DFT results

- ZnTi3CN (P-3m1), boron substituting for carbon (B_C), 1 in 8: SevenNet-0 (machine-learned potential) substitution energy E_sub 1.23 eV
- ZrTi2PdO (I4/mcm), N substituting for O, 1 in 6: HISS electronic DOS in a window of about ±0.4 eV centered on the Fermi energy 0.549 states/eV per atom
- Hf3TaAl2C2 (P3m1): SCAN electronic DOS in a window of about ±0.4 eV centered on the Fermi energy 0.312 states/eV per atom
- Au3Y (Pmmn), zinc substituting for gold (Zn_Au) (site 1 of 2), 1 in 24: HSE06 hybrid DFT (remark: doubtful: it includes the strain energy of another functional's geometry) substitution energy E_sub 0.29 eV
- InZnMg3Ca2 (P-1): PET-MAD-S 1.6 (machine-learned potential) heat of formation -0.26 eV/atom
- Au2PdTi(100) surface (Pmmn), 9.4 Å film: TM electronic DOS in a window of about ±0.2 eV centered on the Fermi energy 0.764 states/eV per atom
- Ge6TeSe5(010) surface (Cm), 17.8 Å film: LAK VBM depth below vacuum 4.91 eV
- Cd6S2SeTe3 (P3m1), neutral S vacancy (site 2 of 2), 36-atom cell: HSE06 hybrid DFT calculated maximum gap around the Fermi energy 0.989 eV, calculated ε(lowest unoccupied) − ε(highest occupied) 0.989 eV
- Fe2Ga2S5, sheet: DFT (PBEsol) (remark: doubtful: the cells may be in different spin or electronic states, so their differences needn't come from the stated change) electronic DOS in a window of about ±0.4 eV centered on the Fermi energy 0.417 states/eV per atom
- Heusler GaCu2Sc(110) surface, 4.3 Å film: r2SCAN meta-GGA electronic DOS in a window of about ±0.2 eV centered on the Fermi energy 0.452 states/eV per atom
- ZrNiAuAl (P-3m1), (10-10) surface, 7.4 Å film: HISS+SOC E_vac − EF 3.92 eV
- Ag6RbCsTe4 (C2/m): r2SCAN meta-GGA heat of formation -0.43 eV/atom
- TiAg4 (C2/m), W substituting for Ti, 1 in 6: optB88-vdW (remark: doubtful: it includes the strain energy of another functional's geometry) substitution energy E_sub 3.31 eV
- PtCoFe6 (I4/mmm), aluminum substituting for platinum (Al_Pt), 1 in 4: r2SCAN meta-GGA electronic DOS in a window of about ±0.4 eV centered on the Fermi energy 0.430 states/eV per atom, spin polarisation near the Fermi level -38.53 %, total spin magnetic moment of the cell 74.76 Bohr magnetons, largest local magnetic moment (spin contribution) 2.926 Bohr magnetons
- Al3Pt2(11-20) surface (P-3m1), 6.3 Å film: vdW-DF-cx (remark: doubtful: it includes the strain energy of another functional's geometry) γ_surf 1.80 J m-2
- Al3In2Sb5 (I-4m2): r2SCAN+SOC (remark: doubtful) effective mass of electrons 0.07 m_e
- Pd4LaSe2 (P42/mnm), barium substituting for lanthanum (Ba_La), 1 in 4: DFT (PBEsol) electronic DOS in a window of about ±0.4 eV centered on the Fermi energy 0.518 states/eV per atom
- Mg2EuSb2 (P-3m1), yttrium substituting for europium (Y_Eu), 1 in 6: HSE06 hybrid DFT (remark: doubtful: it includes the strain energy of another functional's geometry) substitution energy E_sub 0.86 eV
- Pd2ScMg2 (P-3m1): DFT (PBEsol) cell volume per atom 19.1 Å^3/atom
- CoAuSn6 (R-3): r2SCAN meta-GGA electronic DOS in a window of about ±0.2 eV centered on the Fermi energy 0.504 states/eV per atom
- CoPTe(001) surface (P213), 5.8 Å film: PET-OMat-S (machine-learned potential) γ_surf 0.71 J m-2
- Al2Ca4N (I41/amd): PET-OMAD-S (machine-learned potential) heat of formation -0.54 eV/atom
- TaVGa (Imma): r2SCAN+SOC calculated electronic band gap 0.00 eV
- Pd2TiSb (P4/mmm), germanium substituting for antimony (Ge_Sb), 1 in 8: DFT (PBEsol) substitution energy E_sub 0.06 eV
- PtTi2Cu8 (C2/m): DFT (PBEsol) cell volume per atom 12.6 Å^3/atom
- Hg5CdTe6 (P1), zinc substituting for mercury (Zn_Hg) (site 3 of 5), 1 in 10: HSE06 hybrid DFT (remark: doubtful: it includes the strain energy of another functional's geometry) substitution energy E_sub -0.64 eV
- AlIrTaLi(110) surface (F-43m), 6.5 Å film: DFT (PBEsol) E_vac − EF 3.89 eV
- niobium(IV) selenide (NbSe2) (P63/mmc): vdW-DF-C09 electronic DOS in a window of about ±0.4 eV centered on the Fermi energy 0.621 states/eV per atom
- Cr2La2CSi2(100) surface (I4/mmm), 4.0 Å film: DFT (PBEsol) E_vac − EF 3.35 eV
- cobalt monoboride (CoB) (Pnma): rev-vdW-DF2 electronic DOS in a window of about ±0.4 eV centered on the Fermi energy 0.394 states/eV per atom
- Ta4V4Fe3Co (P4/nbm): HSE12 (remark: doubtful: the cell isn't fully relaxed) calculated electronic band gap 0.00 eV
- Ba3MnN3 (P63/m), (0001) surface, 5.4 Å film: optPBE-vdW electronic DOS in a window of about ±0.2 eV centered on the Fermi energy 0.682 states/eV per atom, spin polarisation near the Fermi level 6.20 %, largest local magnetic moment (spin contribution) 0.010 Bohr magnetons